wurtzite ZnO in P63mc, Cu on Zn's site next to a vacancy of O, net spin 0 μB at charge +1 and 1 μB at charge 0
functional: r2SCAN meta-GGA
remark: one charge is never the lowest (negative U); one vibration describes it poorly; from an extrapolated curve; such barriers missed their lab check, and real ones can be far lower
ΔEb for e⁻ capture (Marcus), initial charge state +1: 0.23 eV
hole capture barrier from Marcus theory (initial charge state 0): 0.01 eV

4H-SiC in P63mc, vacancy of C next to interstitial H, on the hexagonal site of C, net spin 1 μB at charge +2 and 0 μB at charge +1, in a metastable form at charge +1
functional: DD-r²SCAN
remark: one charge is never the lowest (negative U); such barriers missed their lab check, and real ones can be far lower
ΔEb for e⁻ capture (Marcus), initial charge state +2: 1.22 eV
classical activation energy for hole capture at charge +1, from the CC diagram: 0.03 eV
hole capture barrier from Marcus theory (initial charge state +1): 0.04 eV

Cu2O (cuprous oxide) in Pn-3m, substitutional chlorine impurity at the oxygen site, net spin 1 μB at charge 0 and 0 μB at charge -1, in a metastable form at charge 0
functional: HISS
remark: it has rearranged away from the named sites; one charge is never the lowest (negative U); one vibration describes it poorly; such barriers missed their lab check, and real ones can be far lower
hole capture barrier from Marcus theory (initial charge state -1): 0.23 eV

GaAs (gallium arsenide), interstitial ruthenium atom, net spin 0 μB at charge +2 and 1 μB at charge +1
functional: HISS
remark: such barriers missed their lab check, and real ones can be far lower
ΔEb for e⁻ capture (Marcus), initial charge state +2: 1.92 eV
classical activation energy for hole capture at charge +1, from the CC diagram: 0.00 eV
hole capture barrier from Marcus theory (initial charge state +1): 0.00 eV

HfZrO4 in Pc, Y on Zr's site next to interstitial H, net spin 1 μB at charge -1 and 0 μB at charge -2, in a metastable form at charge -1
functional: r2SCAN meta-GGA
remark: one charge is never the lowest (negative U); such barriers missed their lab check, and real ones can be far lower
ΔEb for e⁻ capture (Marcus), initial charge state -1: 0.09 eV

baddeleyite-type hafnium oxide, substitutional titanium impurity at the hafnium site neighboring an interstitial hydrogen atom, net spin 0 μB at charge -1 and 1 μB at charge -2, in a metastable form at charge -2
functional: DD-r²SCAN
remark: one charge is never the lowest (negative U); the pair isn't bound at some charges; the host also self-traps holes; such barriers missed their lab check, and real ones can be far lower
hole capture barrier from Marcus theory (initial charge state -2): 2.45 eV

monoclinic zirconia in P2_1/c, substitutional cadmium impurity at the zirconium site, net spin 1 μB at charge +1 and 0 μB at charge 0
functional: HISS
remark: the same atoms are lower as another defect; the carrier changes its orbital on the way; such barriers missed their lab check, and real ones can be far lower
ΔEb for e⁻ capture (Marcus), initial charge state +1: 2.19 eV

AlAs (aluminum arsenide), substitutional oxygen impurity at the arsenic site, net spin 0 μB at charge +1 and 1 μB at charge 0
functional: HISS
remark: other motions may carry the capture; such barriers missed their lab check, and real ones can be far lower
ΔEb for e⁻ capture (Marcus), initial charge state +1: 0.02 eV

cubic boron arsenide, interstitial hydrogen atom, net spin 0 μB at charge +1 and 1 μB at charge 0
functional: r2SCAN meta-GGA
remark: such barriers missed their lab check, and real ones can be far lower
ΔEb for e⁻ capture (Marcus), initial charge state +1: 0.98 eV
classical activation energy for hole capture at charge 0, from the CC diagram: 0.08 eV
hole capture barrier from Marcus theory (initial charge state 0): 0.03 eV

GaN (gallium nitride), substitutional zinc impurity at the gallium site neighboring a vacant gallium site, net spin 2 μB at charge -2 and 1 μB at charge -3, in a metastable form at charge -3
functional: r2SCAN meta-GGA
remark: the pair isn't bound at some charges; such barriers missed their lab check, and real ones can be far lower
ΔEb for e⁻ capture (Marcus), initial charge state -2: 0.02 eV
hole capture barrier from Marcus theory (initial charge state -3): 0.96 eV

zinc-blende GaP in F-43m, Ir on Ga's site, net spin 0 μB at charge 0 and 1 μB at charge -1, in a metastable form at charge -1
functional: HISS
remark: the spin is unsure; such barriers missed their lab check, and real ones can be far lower
ΔEb for e⁻ capture (Marcus), initial charge state 0: 1.31 eV
hole capture barrier from Marcus theory (initial charge state -1): 2.07 eV